First-principles data

SnGe2SeTe2 (space group P3m1) was studied in PET-MAD-S 1.6 (machine-learned potential), where its elastic constant C44 equals 29.78 GPa, its Poisson's ratio (Hill average) equals 0.205, its longitudinal speed of sound in a polycrystal equals 3.100 km/s, its transverse speed of sound in a polycrystal equals 1.889 km/s and its elastic Debye temperature equals 204.0 K. FeCoP (space group P$\bar{6}$2m) was studied in PET-OMat-S (machine-learned potential), where its elastic constant C44 equals 107.0 GPa, its highest zone-centre vibration of the computed cell equals 433.5 cm⁻¹, its Poisson's ratio (Hill average) equals 0.291, its longitudinal speed of sound in a polycrystal equals 6.910 km/s, its transverse speed of sound in a polycrystal equals 3.752 km/s and its elastic Debye temperature equals 561.6 K. Within r2SCAN, NiHfO$_{3}$ (space group R$\bar{3}$) is found to have an elastic constant C44 of 79.48 GPa, a highest zone-centre vibration of the computed cell of 675.2 cm⁻¹, a largest spin moment on one atom of 1.665 μB, a Poisson's ratio (Hill average) of 0.317, a longitudinal speed of sound in a polycrystal of 5.794 km/s and a transverse speed of sound in a polycrystal of 2.998 km/s. Ta$_{2}$Si$_{3}$C$_{5}$ (space group I$\bar{4}$m2) was studied in MACE-MPA-0 (machine-learned potential), where its elastic constant C44 equals 23.99 GPa. Within SevenNet-l3i5 (machine-learned potential), La$_{2}$ScAlO$_{6}$ (space group R$\bar{3}$) (remark: doubtful: the cell is unstable against strain in DFT) is found to have an elastic constant C44 of 64.10 GPa, a Poisson's ratio (Hill average) of 0.305, a longitudinal speed of sound in a polycrystal of 6.662 km/s, a transverse speed of sound in a polycrystal of 3.528 km/s and an elastic Debye temperature of 508.1 K. ilmenite-type LiTaO$_{3}$ was studied in PBEsol, where its elastic constant C44 equals 18.50 GPa, its Poisson's ratio (Hill average) equals 0.315, its longitudinal speed of sound in a polycrystal equals 4.470 km/s, its transverse speed of sound in a polycrystal equals 2.322 km/s and its elastic Debye temperature equals 346.5 K. Experiment gives LiTaO3 (R3c) a longitudinal speed of sound of 6.19 km/s and a Debye temperature of 504 K (from elastic constants, tantalum-rich crystal). Experiment gives LiTaO3 (trigonal, R3c) a Poisson's ratio of 0.207 (298 K, Hill average of single-crystal elastic constants) and a transverse speed of sound of 3.514 km/s (298 K, Hill average of single-crystal elastic constants). NiAgAl$_{2}$ (space group R$\bar{3}$m) was studied in MACE-MPA-0 (machine-learned potential), where its elastic constant C44 equals 30.89 GPa, its Poisson's ratio (Hill average) equals 0.340, its longitudinal speed of sound in a polycrystal equals 4.880 km/s, its transverse speed of sound in a polycrystal equals 2.403 km/s and its elastic Debye temperature equals 328.4 K. HfSiC$_{2}$ (space group P3m1) was studied in PET-OMAD-S (machine-learned potential), where its elastic constant C44 equals 22.49 GPa and its Poisson's ratio (Hill average) equals 0.349. ScInN$_{2}$ (space group R$\bar{3}$m) was studied in PET-OMat-S (machine-learned potential), where its elastic constant C44 equals 90.97 GPa. Within PET-OMat-S (machine-learned potential), Li$_{4}$AgCuBi$_{2}$ (space group R3m) is found to have an elastic constant C44 of 13.29 GPa.